According to PET-OMAD-S+D3(BJ) (machine-learned potential), Mg2CdZnTe4 (space group P3m1) (remark: without LO-TO splitting) has a highest phonon wavenumber at q = 0 (without LO–TO splitting) of 286 cm-1.
According to GW (G0W0 from PBE), ScCu₂InO₄ (space group #164) has a calculated energy band gap of 1.59 eV.